Computed values

The neutral point defect Va_P (next to 2 Al and 2 In) in In2Al3P2As3 (space group Cm, monoclinic) (30-atom supercell) was studied in DD-RSH-CAM (remark: doubtful), where its net spin moment of the cell equals 1 μB. Within DD-PBE0, a neutral N vacancy (next to 1 Al, 2 Ga and 1 In) in InGa3Al2N6 (space group P2) (24-atom cell) is found to have a calculated widest gap near the Fermi level of 2.032 eV and a calculated gap between filled and empty levels of 0.000 eV.